Computed values

* monoclinic IrTe2 (iridium ditelluride) (C2): r2SCAN+rVV10 volume-specific absorption cross-section σ_abs/V of a small sphere in H₂O (400–700 nm) 12 μm²/μm³, volume-specific absorption cross-section σ_abs/V of a small sphere in H₂O (700–1350 nm) 5.7 μm²/μm³
* SrCu2As2 (I4/mmm): r2SCAN meta-GGA volume-specific absorption cross-section σ_abs/V of a small sphere in H₂O (400–700 nm) 17 μm²/μm³, volume-specific absorption cross-section σ_abs/V of a small sphere in H₂O (700–1350 nm) 8.2 μm²/μm³